First-principles data

| Crystal | Space group | System | Theory | Remark | Defect formation enthalpy ΔH_f [eV] |
|---|---|---|---|---|---|
| Hf3Se2 | - | neutral Hf-site vacancy (10-fold site) in a sheet, 20-atom cell, Hf-rich growth conditions | r2SCAN+rVV10 | doubtful: it includes the strain energy of another functional's geometry | 3.8 |
| PdGeTe | P213 | neutral Ge-on-Pd antisite, 24-atom cell, from the pure elements | r²SCAN | - | 1.4 |
| Ga5InSb6 | #156 | neutral Ga-site vacancy (site 5 of 5), relative to the pure elements, supercell of 36 atoms | vdW-DF2 | doubtful | 1.7 |
| Ag6Pt5 | #8 | neutral Ag-site vacancy (site 1 of 6), 33-atom cell, Ag-rich growth conditions | GGA-PBEsol | - | 1.0 |
| PPt3Se4Y8 | #166 | neutral Y-site vacancy (next to 1 P, 2 Pt and 3 Se), relative to the pure elements, supercell of 32 atoms | r²SCAN | - | 3.0 |
| actinium(III) oxide (Ac2O3) | #164 | neutral native O interstitial, 30-atom cell, Ac-rich growth conditions | r²SCAN | - | 6.2 |
| Cs2H2SSe | #1 | neutral H-site vacancy (next to 1 S), relative to the pure elements, supercell of 36 atoms | PBEsol+D3(BJ) | doubtful: it includes the strain energy of another functional's geometry | 1.4 |
| W3Mo | I4/mmm | neutral W vacancy (site 3 of 3), 32-atom cell, W-rich | r2SCAN+SOC | - | 3.7 |
| SnTa3 | #123 | neutral Sn-site vacancy, 32-atom cell, Ta-rich growth conditions | r2SCAN+SOC | - | 3.1 |
| Cu2MgPtSc4 | #166 | neutral Sc-site vacancy (8-fold site), relative to the pure elements, supercell of 32 atoms | optB88-vdW | doubtful: it includes the strain energy of another functional's geometry | 1.5 |
| Ag2Au5Cu | #12 | neutral Au-site vacancy (next to 8 Au and 4 Cu), relative to the pure elements, supercell of 32 atoms | PET-OMat-S (machine-learned potential) | - | 0.6 |
| WMoSe3Te | Pmm2 | neutral W vacancy (next to 4 Se and 2 Te), 24-atom cell, from the pure elements | HSE06 | doubtful: it includes the strain energy of another functional's geometry | 4.4 |
| B2CaH16N4 | #12 | neutral native N interstitial, relative to the pure elements, supercell of 69 atoms | SCAN+rVV10 | doubtful: it includes the strain energy of another functional's geometry | 0.7 |
| Cu4MgZn3 | #123 | neutral Zn-site vacancy (site 3 of 3), relative to the pure elements, supercell of 32 atoms | GGA-PBEsol | - | 1.3 |
| Si5Ge4Sn | C2 | neutral Sn vacancy, 40-atom cell, from the pure elements | GGA-PBEsol | - | 3.2 |
| InGaAl2P4 | I-4 | neutral P interstitial, 32-atom cell, from the pure elements | TM | doubtful: it includes the strain energy of another functional's geometry | 3.0 |
| As2CuMg2O8 | #2 | neutral O-site vacancy (site 4 of 4), relative to the pure elements, supercell of 26 atoms | SevenNet-l3i5 (machine-learned potential) | - | 2.7 |
| C5Nb2WZr2 | #8 | neutral Zr-site vacancy (site 1 of 2), relative to the pure elements, supercell of 30 atoms | HSE06 | doubtful: it includes the strain energy of another functional's geometry | 7.0 |
| PdSc2Zr | #123 | neutral Pd antisite on the Zr site, relative to the pure elements, supercell of 32 atoms | vdW-DF3-opt2 | doubtful: it includes the strain energy of another functional's geometry | -1.0 |
| B1 gallium(III) phosphide | - | neutral Ga-site vacancy, 32-atom cell, Ga-rich growth conditions | r²SCAN | - | 1.5 |
| AsCu4Sb3Sr2 | #115 | neutral As antisite on the Sb site (4-fold site), relative to the pure elements, supercell of 30 atoms | r²SCAN | - | -0.3 |
| In4BiTe3 | I4/mmm | neutral Te-on-Bi antisite, 32-atom cell, from the pure elements | MS-PBEl | doubtful: it includes the strain energy of another functional's geometry | -0.6 |
| AuBiO2 | #12 | neutral Au-site vacancy (site 2 of 2), relative to the pure elements, supercell of 32 atoms | vdW-DF-cx | doubtful: it includes the strain energy of another functional's geometry | 0.9 |
| Al3Co4Fe | #123 | neutral Fe antisite on the Al site (site 1 of 2), relative to the pure elements, supercell of 32 atoms | MACE-MPA-0 (machine-learned potential) | - | 1.3 |
| LaPdSn | #157 | neutral Pd-site vacancy (next to 3 La and 6 Sn), relative to the pure elements, supercell of 27 atoms | PET-MAD-S 1.6 (machine-learned potential) | - | 1.7 |
| AsGa3In2Sb4 | #8 | neutral Sb antisite on the Ga site (site 2 of 3), relative to the pure elements, supercell of 30 atoms | r²SCAN | - | 1.9 |
| Ba4NiO6 | #167 | neutral O-site vacancy, relative to the pure elements, supercell of 44 atoms | r²SCAN | - | 1.7 |
| CrIr6Ti | #187 | neutral Cr antisite on the Ir site (site 2 of 2), relative to the pure elements, supercell of 24 atoms | optPBE-vdW | doubtful: it includes the strain energy of another functional's geometry | 0.4 |
| Ca2HfP3Pt7 | #119 | neutral Hf antisite on the Ca site, relative to the pure elements, supercell of 26 atoms | HSE06 | doubtful: it includes the strain energy of another functional's geometry | 1.2 |
| CaO4Tl2 | #63 | neutral Tl-site vacancy, relative to the pure elements, supercell of 42 atoms | r2SCAN+D4 | - | 5.9 |
| Ge9Si7 | #8 | neutral Ge-site vacancy (site 3 of 9), 48-atom cell, Si-rich growth conditions | PET-MAD-S 1.6 (machine-learned potential) | - | 3.1 |
| GaAlSb2 | R3m | neutral Sb vacancy (next to 4 Al), 32-atom cell, from the pure elements | PET-OMat-S (machine-learned potential) | - | 3.2 |